Calculated properties

Formula  System  Theory  Remark  Result
β-Si3N4(0001) with 6.0 OH and 6.0 NH per nm²  etch step (*N)2(*NH)Si(OH) + HF(g) + NH3(g) → (*N)(*NH)SiF(OH) + *NH + NH3(g) (HF breaking the Si-N back bond (to *N), with NH3 as the proton's relay), 1.50 nm² cell  transition-state theory on HSE06-D3(BJ)//r2SCAN+rVV10  r2SCAN+rVV10 missed its lab check on barriers; a higher saddle may lie on the way; a proton is already shared or passed in the adsorbed state; the saddle covers only a later part of the step; the surface is metastable, as it has a lower form  log₁₀[k(25 °C)/s⁻¹] for reaction from the adsorbed complex -12.5; log₁₀[k(250 °C)/s⁻¹] for reaction from the adsorbed complex -1.2; log₁₀[k(600 °C)/s⁻¹] for reaction from the adsorbed complex 4.9
otherwise clean Ge(001)-2×1 with an in-plane strain of +1.5%  reaction SiH2Cl* → SiH2* + Cl* (decomposition of an adsorbed fragment; the group's Cl moves to a surface Ge atom that is three or more bonds from its site, and its Si atom bonds to a surface Ge atom that is two bonds from its site) at the two atoms of one dimer (Ge-SiH2Cl and Ge-Cl), 2.64 nm² cell  transition-state theory on RPBE//r2SCAN+rVV10  r2SCAN+rVV10 missed its lab check on barriers; a state with two lone dangling bonds may have a lower, spin-polarized form; may be too high, as neighbouring dimers tilt alike at a saddle  log10 k (k in s⁻¹) at 300 °C 1.8; log10 k (k in s⁻¹) at 400 °C 3.3; log10 k (k in s⁻¹) at 500 °C 4.4
Si0.5Ge0.5(100)-(2×1), with one H on each dimer atom  etch step (*Ge)2(*SiH)Ge(OH) + H2O(g) + H2O(g) → (*Ge)(*SiH)Ge(OH)2 + *GeH + H2O(g) (H2O breaking the Ge-Ge back bond, with a second H2O as the proton's relay), 1.22 nm² cell  transition-state theory on rev-vdW-DF2//r2SCAN+rVV10  r2SCAN+rVV10 missed its lab check on barriers; one random arrangement of the alloy  log₁₀[k(25 °C)/s⁻¹] for reaction from the adsorbed complex -15.2; log₁₀[k(250 °C)/s⁻¹] for reaction from the adsorbed complex -4.0; log₁₀[k(600 °C)/s⁻¹] for reaction from the adsorbed complex 2.0
(101)-oriented α-cristobalite SiO₂ with 4.9 single surface silanol groups per square nanometer  etch step (*CH2)SiF(CH3)2 + HF(g) + H2O(g) → *CH3 + H2O(g) + SiF2(CH3)2(g) (HF breaking the last Si-C back bond, with H2O as the proton's relay), 1.63 nm² cell  transition-state theory on r2SCAN+rVV10  this method missed its lab check on barriers  log₁₀[k(25 °C)/s⁻¹] for reaction from the adsorbed complex -18.6; log₁₀[k(250 °C)/s⁻¹] for reaction from the adsorbed complex -5.4; log₁₀[k(600 °C)/s⁻¹] for reaction from the adsorbed complex 1.7
amorphous Ta₂O₅ surface with an OH density of 4.7 nm⁻²  reaction O-AlMe(OiPr)* + H2O → O-Al(OH)(OiPr)* + CH4 (co-reactant's ligand exchange; following O-H* + AlMe2(OiPr) → O-AlMe(OiPr)* + CH4; the grafted Al is bonded to one O and one OH of the surface), 1.27 nm² cell  transition-state theory on RPBE//r2SCAN+rVV10  r2SCAN+rVV10 missed its lab check on barriers; one patch of a glass that a learned potential made  lg(k/s⁻¹), adsorbed state → TS, at 300 °C 6.1; lg(k/s⁻¹), adsorbed state → TS, at 400 °C 7.1
bare GaN(101̄0) surface  reaction NH3 → NH2* + H* (dissociative adsorption), 0.99 nm² cell  transition-state theory on rev-vdW-DF2//r2SCAN+rVV10  r2SCAN+rVV10 missed its lab check on barriers  lg(k/s⁻¹), adsorbed state → TS, at 100 °C 11.9; lg(k/s⁻¹), adsorbed state → TS, at 200 °C 12.1
hydroxylated β-Ga2O3(010), with 5.8 terminal OH and 5.8 bridging OH per nm²  reaction O-H* + O-Ga(NMe2)2* → (O)2Ga(NMe2)* + HNMe2 (later ligand exchange; following O-H* + Ga(NMe2)3 → O-Ga(NMe2)2* + HNMe2; the grafted Ga is bonded to one O and one OH of the surface), 1.37 nm² cell  transition-state theory on r2SCAN+rVV10  this method missed its lab check on barriers; other bonds change too; the products lie above the transition state  log10 of the rate coefficient in s⁻¹ for the barrier crossing out of an intermediate at 100 °C 7.1; log10 of the rate coefficient in s⁻¹ for the barrier crossing out of an intermediate at 200 °C 8.3; log10 of the rate coefficient in s⁻¹ for the barrier crossing out of an intermediate at 300 °C 9.1; log10 of the rate coefficient in s⁻¹ for the barrier crossing out of an intermediate at 400 °C 9.7
fluorinated (1̄11) surface of monoclinic ZrO₂ with 18.0 F atoms per nm²  ligand transfer F* + AlH(CH3)2 → H* + AlF(CH3)2, which hands H to a top Zr atom (originally bonded to 5 F and 3 O), 1.33 nm² cell  transition-state theory on RPBE//r2SCAN+rVV10  r2SCAN+rVV10 missed its lab check on barriers; a higher saddle may lie on the way; a lower path may exist; the products lie above the transition state; the saddle may be that of another motion; the starting site has a lower form; the surface is metastable, as it has a lower form  log10 of the rate coefficient in s⁻¹ for crossing the activation barrier from the adsorbed state, 150 °C 7.1; log10 of the rate coefficient in s⁻¹ for crossing the activation barrier from the adsorbed state, 250 °C 8.1; log10 of the rate coefficient in s⁻¹ for crossing the activation barrier from the adsorbed state, 350 °C 8.8
otherwise H-terminated C(111) diamond surface  reaction BH2* → BH* + H* (decomposition of an adsorbed fragment; the group's H moves to a surface C atom that is two bonds from its site) at two neighbouring top atoms (C-BH2 and bare C), 0.88 nm² cell  transition-state theory on HSE06-D3(BJ)//r2SCAN+rVV10 with a ωB97M-V cluster correction  r2SCAN+rVV10 missed its lab check on barriers  log₁₀ k at 700 °C (barrier crossing, k in s⁻¹) 6.9; log₁₀ k at 900 °C (barrier crossing, k in s⁻¹) 7.9; log₁₀ k at 1100 °C (barrier crossing, k in s⁻¹) 8.6
hydroxylated α-Al₂O₃(0001) with 15.3 bridging OH/nm²  reaction O-AlMe(OiPr)* + O3 → O-AlMe(OCMe2-OOOH)* (oxidant's insertion; following O-H* + AlMe2(OiPr) → O-AlMe(OiPr)* + CH4; the grafted Al is bonded to one O and one OH of the surface), 1.37 nm² cell  transition-state theory on rev-vdW-DF2//r2SCAN+rVV10  not checked against measurements; a barrierless path may exist; a higher saddle may lie on the way; a lower path may exist; a spin crossing wasn't calculated; an electron probably moves on adsorption; its electronic state is in doubt; one determinant describes ozone poorly; the surface has already gained unpaired spins  lg(k/s⁻¹), adsorbed state → TS, at 100 °C 8.0; lg(k/s⁻¹), adsorbed state → TS, at 200 °C 9.0; lg(k/s⁻¹), adsorbed state → TS, at 300 °C 9.7; lg(k/s⁻¹), adsorbed state → TS, at 400 °C 10.2
bare bixbyite Y₂O₃(111) surface  ligand transfer O* + PCl3 → O-PCl2* + Cl*, which hands Cl to a top Y atom (originally bonded to 5 O), 1.94 nm² cell  transition-state theory on HSE06-D3(BJ)//r2SCAN+rVV10  not checked against measurements; a barrierless path may exist; a lower path may exist; the ligand ends on another atom  log10 of the rate coefficient in s⁻¹ for crossing the activation barrier from the adsorbed state, 150 °C 10.3; log10 of the rate coefficient in s⁻¹ for crossing the activation barrier from the adsorbed state, 250 °C 10.7; log10 of the rate coefficient in s⁻¹ for crossing the activation barrier from the adsorbed state, 350 °C 11.0
otherwise adsorbate-free InN(101̄0) surface  reaction CH3* → CH2* + H* (decomposition of an adsorbed fragment; the group's H moves to a surface N atom that is three or more bonds from its site, and its C atom bonds to a surface In atom that is two bonds from its site) at two bonded surface atoms (In-CH3 and N-H), 1.61 nm² cell  transition-state theory on HSE06-D3(BJ)//r2SCAN+rVV10  r2SCAN+rVV10 missed its lab check on barriers; its electronic state is in doubt; the path was followed in a higher electronic state  log10 k (k in s⁻¹) at 400 °C 2.8; log10 k (k in s⁻¹) at 550 °C 4.6; log10 k (k in s⁻¹) at 700 °C 5.8
otherwise H-covered Si(110)  reaction SiHCl3(g) → SiCl3* + H* (dissociative adsorption) at two top atoms that face each other across a trough (bare Si and bare Si), 1.25 nm² cell  transition-state theory on HSE06-D3(BJ)//r2SCAN+rVV10  r2SCAN+rVV10 missed its lab check on barriers  lg(k/s⁻¹), adsorbed state → TS, at 800 °C 11.7; lg(k/s⁻¹), adsorbed state → TS, at 1000 °C 11.8
otherwise adsorbate-free InSb(110) surface  reaction C2H5* → H* + C2H4(g) (β-hydride elimination; the group's β H atom goes to a surface Sb atom that is three or more bonds from its site) at two bonded surface atoms (In-C2H5 and bare Sb), 1.80 nm² cell  transition-state theory on r2SCAN+rVV10  not checked against measurements; the products lie above the transition state  common logarithm of the rate constant in s⁻¹ for going from the path's initial state over the barrier at 300 °C 0.1; common logarithm of the rate constant in s⁻¹ for going from the path's initial state over the barrier at 400 °C 2.0; common logarithm of the rate constant in s⁻¹ for going from the path's initial state over the barrier at 500 °C 3.4
clean tantalum (110) surface  reaction Me* → CH2* + H* (ligand's decomposition on a metal; following CH4 → Me* + H), 1.23 nm² cell  transition-state theory on r2SCAN+rVV10  -  log10 k (k in s⁻¹) at 100 °C 10.1; log10 k (k in s⁻¹) at 200 °C 10.6; log10 k (k in s⁻¹) at 300 °C 10.9; log10 k (k in s⁻¹) at 400 °C 11.2